{"formula": "β-gallium oxide", "case": "interstitial oxygen, net spin 0 μB at charge 0 and 1 μB at charge -1, in a metastable form at charge 0", "xc": "HISS", "remark": "a lower electronic state was found; one charge is never the lowest (negative U); one vibration describes it poorly; from an extrapolated curve; such barriers missed their lab check, and real ones can be far lower", "E_b (Marcus), electron capture, q = 0 [eV]": 0.63}
{"formula": "bare Ru(0001)", "case": "surface Ru atom (bonded to 9 Ru, and to O and Ru of the adsorbate; level with the adsorbate-free surface's top heavy atom) beside intact adsorbed Ru(acac)3, coverage 0.63 per nm²", "xc": "r²SCAN on r²SCAN+rVV10 geometries", "remark": "partly dissociated, with a bond stretched by over 18%", "ground-state q_Bader(Ru) [e]": 0.17, "Q_Bader of Ru (final state, incl. core-hole charge) [e]": -0.14}